TiSnS2Se2 (space group P3m1, #156); mTASK; calculated largest spacing between adjacent energy levels near the Fermi level 0.727 eV; calculated E_gap (HOMO-LUMO) 0.727 eV
Ba6ZrS8 (space group Fm-3m, #225), neutral S-site vacancy (5-fold site), 30-atom supercell; r2SCAN+D3(BJ)-ATM (remark: doubtful: the moment doesn't fit the electron count, so bands are partly filled on this k-mesh); calculated largest spacing between adjacent energy levels near the Fermi level 1.756 eV; calculated E_gap (HOMO-LUMO) 0.000 eV
P4N6O (space group Pnnm); mTASK; calculated largest spacing between adjacent energy levels near the Fermi level 6.161 eV; calculated E_gap (HOMO-LUMO) 6.161 eV
In3Al2P3Sb2 (space group Cm, #8); B1WC; calculated largest spacing between adjacent energy levels near the Fermi level 0.417 eV; calculated E_gap (HOMO-LUMO) 0.417 eV
SnSb2Te4 (space group R-3m); HSE06 hybrid DFT; calculated largest spacing between adjacent energy levels near the Fermi level 0.488 eV; calculated E_gap (HOMO-LUMO) 0.488 eV
Sc2GeO5 (space group C2/c), neutral Sc vacancy (site 3 of 3), 48-atom cell; optB88-vdW; calculated largest spacing between adjacent energy levels near the Fermi level 3.667 eV; calculated E_gap (HOMO-LUMO) 0.205 eV
Zr2Sn3S10 (space group P-3m1, #164), neutral Sn-site vacancy (site 1 of 2), 45-atom supercell; HSE06+D3(BJ); calculated largest spacing between adjacent energy levels near the Fermi level 0.656 eV; calculated E_gap (HOMO-LUMO) 0.656 eV
monoclinic AlNbO4 (space group C2/m), Ir substituting for Nb, 16.7% Ir; HISS; calculated largest spacing between adjacent energy levels near the Fermi level 3.065 eV; calculated E_gap (HOMO-LUMO) 3.065 eV; net magnetic moment of the simulation cell (spin only) 2 μ_B